First-principles data

| Formula | Functional | Remark | Result |
|---|---|---|---|
| BeTe(001) covered by Dy | r2SCAN with HSE06 band edges | this method failed a lab check: a barrier's change between two contacts on one III–V crystal; this method failed a lab check: a barrier's change between two nitrides or other such compounds on Si or Ge; 4f levels left out | electron barrier 0.85 eV; hole barrier 1.55 eV |
| SiGe(001) covered by In | r2SCAN with HSE06 band edges | - | electron barrier 0.79 eV; hole barrier 0.25 eV |
| BeTe(001) covered by Cr | r2SCAN with HSE06 band edges | this method failed a lab check: a barrier's change between two contacts on one III–V crystal; this method failed a lab check: a barrier's change between two nitrides or other such compounds on Si or Ge | electron barrier 2.32 eV; hole barrier 0.09 eV |
| Ir(001) on Ti-ended CaTiO3(010) (orthorhombic perovskite structure) | r2SCAN+rVV10 with HSE06 band edges | - | electron barrier 0.89 eV |